According to RPBE//rev-vdW-DF2, the elementary step PF$_2$* → PF* + F* at the Ni/Si-terminated (111) surface of NiSi (remark: not checked against measurements) has a surface reaction energy ΔE, each adsorbate in its own cell of -1.39 eV. According to rev-vdW-DF2 on r2SCAN+rVV10 geometries, one He atom in InGaZnO$_4$ in non-crystalline form (at the minimum-energy site of one simulation cell, centre 2.49 Å from the closest atom of the guest-free glass, closest contact He···O = 2.55 Å) (remark: not checked against measurements; a learned potential made the glass) has an energy of solution from the gas phase (negative if energetically favourable) of 0.12 eV. According to rev-vdW-DF2, the surface step TiI$_2$* + H* → TiI* + HI* on the N/Ti-terminated (100) face of TiN (remark: this method missed its lab check; the saddle is mainly another motion than the bond's breaking; the top lies below the separated reactants or products) has an E$_{act}$ vs. separately adsorbed reactants of 2.38 eV. According to PBEsol on rescaled r2SCAN geometries, a freestanding 0.75 nm (110) film of cobalt disilicide in No. 225 (thickness: 4 atomic layers, top-side adsorbate: ordered O at 5 atoms/nm², temperature: 300 K, transport direction: [001]) (remark: not checked against measurements) has a ballistic Landauer conductance per unit width at μ − E$_F$ = -0.2 eV of 6.85 G₀/nm, a ballistic Landauer conductance per unit width at μ − E$_F$ = -0.1 eV of 6.12 G₀/nm, a ballistic Landauer conductance per unit width at μ − E$_F$ = +0.1 eV of 4.73 G₀/nm and a ballistic Landauer conductance per unit width at μ − E$_F$ = +0.2 eV of 4.65 G₀/nm. According to PBE0-D3(BJ)//ωB97X-D3(BJ), the gas-phase dissociative ionization e⁻ + TaCl4(NMe2) → TaCl3(NMe2) + Cl⁺ + 2 e⁻ (remark: not checked against measurements) has an E$_{th}$ (thermochemical, 0 K) of 16.75 eV. According to HSE06 ΔSCF on r2SCAN+rVV10 geometries, a surface Hf atom (bonded to 4 O and 2 F; 1.1 Å below the surface's top heavy atom; one of 4 alike) of fluorinated monoclinic HfO2(001), with 7.6 bridging F per nm² (remark: its lab check passed, but had no case like this; one of several forms of this termination; the surface is metastable, as it has a lower form; less sure for a transition metal in a compound) has a Hf 4f7/2 core-level shift with respect to the substrate line of 0.18 eV. According to r2SCAN+rVV10, the band of the antisymmetric deformation of CH3 bonded to C (2 modes per cell) at the reacting site after the step EtSH → SEt* + H* (EtSH dissociates at a bond to H) on pristine Ru(0001) slab (1.0 nm² supercell) (remark: such values missed their lab check in r2SCAN+rVV10; the product may have lower forms) has a harmonic frequency ω of the band's lowest-frequency mode of 1468 cm^-1 and a harmonic wavenumber of the highest mode in the band of 1480 cm^-1. According to r2SCAN+rVV10, Ru(EtCp)2 adsorbed on fluorinated β-Ga2O3(010), with 2.9 terminal F and 8.7 bridging F per nm² (non-dissociative adsorption, θ = 0.73 nm⁻²) (remark: the surface is metastable, as it has a lower form; a bond of the surface opens) has an adsorbate charge state from Bader charge analysis (net charge, electron gain negative) of 0.71 e and a change in vacuum level on adsorption of -1.88 eV. According to RPBE-D3//r2SCAN+rVV10, CdMe2 adsorbed on hydroxylated α-Al2O3(0001), with 15.3 bridging OH per nm² (coverage 0.73 per nm², intact) (remark: not checked against measurements) has an energy of adsorption, negative when adsorption is favorable of -0.73 eV. According to r2SCAN meta-GGA, a-InGaZnO (In:Ga:Zn = 1:2:1) with one O atom replaced by N (net defect charge -1, nitrogen as nitride, bound to zinc at 1.88 Å and to three gallium atoms at 1.89, 1.90 and 2.09 Å) (remark: a learned potential made the glass) has a largest harmonic vibrational wavenumber with only the defect atoms free to move of 701 cm^-1 and a QTAIM charge of that N atom of -1.59 e. At the rev-vdW-DF2 level, the fragmentation of surface-bound CH$_2$NH into CH$_2$ and NH adsorbates on ZrSi$_2$(021) (Si as the terminating layer, unit cell edges c < a < b) (remark: this method missed its lab check) shows an E$_a$ from the adsorbed reactant of 0.83 eV and an E$_{TS}$ − E(gas-phase reactant) of -1.11 eV. According to r2SCAN+rVV10//rev-vdW-DF2, the elementary step AlCl$_2$* → AlCl* + Cl* at the Al/Ni-terminated (110) surface of NiAl (remark: this method puts whole depositions too far uphill) has a surface reaction energy ΔE, each adsorbate in its own cell of 0.33 eV.